Within MACE-MPA-0 (machine-learned potential), hexagonal ordered W0.25Mo0.75Ni (P-6m2, No. 187) is found to have a bulk modulus K of 272 GPa.

trigonal Na2CoFeO4 (P-3m1, No. 164) was studied in PBE, where its theoretical bandgap energy equals 0.00 eV.

Within PBE+D3(BJ), monoclinic GeSi2O6 (C2, No. 5) (+2% biaxial strain in the (001) plane, other dimensions held) is found to have a theoretical smallest valence-to-conduction band gap at the same k-point of 4.854 eV.

Within SevenNet-0 (machine-learned potential), monoclinic Ca2WN2 (C2/m, No. 12) is found to have an average volume per atom of 16.8 Å3/atom.

Within WC, B2 ZnY (Pm-3m, No. 221) is found to have a density of states within about 0.2 eV of the Fermi energy of 1.141 states/eV per atom and an average band velocity magnitude at EF of 2.923 10⁵ m/s.

tetragonal Li2SnWO6 (P4/m, No. 83) (at 10 GPa) was studied in PBEsol, where its lattice constant a equals 5.255 Å, its lattice constant c equals 3.838 Å, its density ρ equals 6.462 g/cm³, its mean distance to the closest neighbouring atom equals 1.971 Å, its distance from tungsten to the closest atom in its first coordination shell equals 1.876 Å and its longest W–X distance (X = first-shell neighbor) equals 1.919 Å.

TiInN2 (C2/m) (+0.5% uniaxial strain along [010]) was studied in PBE, where its lattice constant a equals 10.40 Å, its lattice constant b equals 3.151 Å, its lattice constant c equals 5.707 Å, its density ρ equals 6.854 g/cm³, its mean distance to the closest neighbouring atom equals 2.155 Å and its distance from indium to the closest atom in its first coordination shell equals 2.223 Å.

Within revPBE, monoclinic MgZnGe2O6 (Cm, No. 8) (remark: doubtful: it includes the strain energy of another functional's geometry) is found to have an enthalpy of formation of -1.63 eV per atom.